Computed values

crystal  space group  functional  Fröhlich α (electrons)  electron polaron binding energy [meV]  electron polaron mass [mₑ]  hole polaron coupling constant (Froehlich alpha)  average ħω_LO [meV]
orthorhombic SnSr2O4  Pbam, No. 55  DFT (r2SCAN)  1.76  108  0.53  6.60  60